When B replacing In (BIn) in ordered In₀.₅Al₀.₅P (P-4m2) is calculated with HSE, the single stable charge state of the dopant is 0.00 e.

We ran r2SCAN+rVV10 with HSE06 band edges on Se replacing S (SeS) in galena (lead(II) sulfide) (remark: this method missed its lab check) and found that its single stable charge state of the dopant is 0.00 e.

When Pt at an interstitial site (Ptᵢ) in BiSbTe₃ (P2/m) (an ordered alloy) is calculated with r2SCAN+rVV10 with HSE06 band edges (remark: a lower state may be missing; a further charge may be stable; this method missed its lab check), the single stable charge state of the dopant is 0.00 e.

We ran HSE on Er on Ga's site in GaAlSb2 (P-4m2) (an ordered alloy) and found that its single stable charge state of the dopant is 0.00 e.